Simulation summary

zinc blende boron phosphide
functional: DFT-PBEsol
elastic constant C44: 188.4 GPa
Poisson's ratio (Hill average): 0.134
Vickers hardness (empirical estimate): 24.72 GPa
longitudinal speed of sound in a polycrystal: 11.35 km/s
transverse speed of sound in a polycrystal: 7.383 km/s
elastic Debye temperature: 1066 K
observed: C44 = 160 GPa (zincblende, 298 K, Brillouin scattering), Poisson's ratio = 0.19, Knoop hardness = 3200 kgf/mm² (100 g load), Debye temperature = 985 K

trigonal BaMg2Sb2 (P-3m1), at 1.5 GPa
functional: DFT-PBEsol
change in volume: -3.454 %

CaMg2As2 (P-3m1)
functional: GW (G0W0@PBE)
computed smallest direct gap: 2.331 eV

cubic boron arsenide (F-43m)
functional: DFT (r2SCAN)
computed band gap: 1.4 eV
observed: band gap = 1.8 eV (approximate value)

tetragonal Ag2Y (I4/mmm)
functional: DFT-PBE
lowest optical phonon at the zone centre (negative if imaginary): 99.10 cm⁻¹

cubic Mo2RuW (Fm-3m)
functional: DFT-PBEsol
lattice constant a: 6.222 Å
density: 13.15 g/cm³
mean distance to the nearest neighbour: 2.694 Å

W2Mo (P-3m1)
functional: DFT-PBEsol
remark: without LO-TO splitting
highest zone-center phonon frequency: 231 cm-1

W (Im-3m)
functional: DFT-PBEsol
bulk modulus: 327 GPa
observed: bulk modulus = 311 GPa (bcc, single crystal, 300 K, adiabatic)